Calculated properties

Q: What does mTASK give for Sn3Ge2Si7 (P3m1)?
A: The hole effective mass mh* harmonically averaged over directions is 0.155 m_e.

Q: What does r2SCAN meta-GGA give for MgAg2SnSe4 (I-42m)?
A: The hole effective mass mh* harmonically averaged over directions is 0.232 m_e.

Task: estimate the r2SCAN+D3(BJ) result for SeS (P1) (+2% biaxial strain in the (001) plane) (remark: doubtful: it relaxed to a cell whose proportions differ from the given one's by over 8%).
Answer: hole effective mass mh* harmonically averaged over directions 0.621 m_e, strain energy Es 0.851 meV atom⁻¹ and average in-plane stress (σxx + σyy)/2 (tensile > 0) 0.342 GPa

Task: estimate the r2SCAN meta-GGA result for BiNbO4 (P-1) (+1% biaxial strain in the (010) plane, other dimensions held) (remark: doubtful).
Answer: hole effective mass mh* harmonically averaged over directions 1.355 m_e

Q: What does TM give for BaSrAu2S2H2 (P4mm)?
A: The hole effective mass mh* harmonically averaged over directions is 0.896 m_e.

Task: estimate the DFT-LDA result for Te2O2SeS (Pm) (ε_biax = -1% in the (001) plane).
Answer: hole effective mass mh* harmonically averaged over directions 0.840 m_e

Q: What does AM05 give for BaCaCdP2 (Cmc2_1)?
A: The hole effective mass mh* harmonically averaged over directions is 0.303 m_e.

Task: estimate the MS-PBEl result for vacancy-ordered double perovskite rubidium chloroplatinate (ε_biax = -0.5% in the (001) plane) (remark: doubtful).
Answer: hole effective mass mh* harmonically averaged over directions 2.781 m_e

Task: estimate the r2SCAN-L result for NaInBiH (P6_3mc).
Answer: hole effective mass mh* harmonically averaged over directions 0.077 m_e

Task: estimate the HSE06 hybrid DFT result for Rb2CaMgSb2 (P-4m2) (uniaxially strained by +0.5% along [001]) (remark: doubtful).
Answer: hole effective mass mh* harmonically averaged over directions 0.792 m_e

Task: estimate the r2SCAN+rVV10 result for cubic double perovskite strontium zinc tungstate (remark: doubtful).
Answer: hole effective mass mh* harmonically averaged over directions 0.683 m_e

Task: estimate the HSE06+D3 result for n-butane (C4H10) (ε_biax = -1.2% in the (001) plane) (remark: doubtful).
Answer: hole effective mass mh* harmonically averaged over directions 3.159 m_e

Q: What does r2SCAN meta-GGA give for cubic lead titanium oxide (Pm-3m)?
A: The hole effective mass mh* harmonically averaged over directions is 0.452 m_e.

Q: What does rev-vdW-DF2 give for lead monoselenide (Cmcm) (with the lattice vectors of PbS) (remark: doubtful)?
A: The hole effective mass mh* harmonically averaged over directions is 0.117 m_e.
In the lab, unstrained PbSe (Fm-3m) shows a hole mass of 0.34 m_e (300 K).

Q: What does DFT-LDA give for SnGe4Te5 (Cm) (+2% [100] uniaxial strain, lateral dimensions fixed)?
A: The hole effective mass mh* harmonically averaged over directions is 0.082 m_e.

Q: What does DFT-LDA give for VS2H (R3m)?
A: The hole effective mass mh* harmonically averaged over directions is 2.208 m_e, the polycrystalline shear modulus in the Voigt-Reuss-Hill approximation is 42.47 GPa, the isotropic Young's modulus in the Voigt–Reuss–Hill (VRH) scheme is 103.4 GPa, the C11 is 249.6 GPa and the C12 is 74.21 GPa.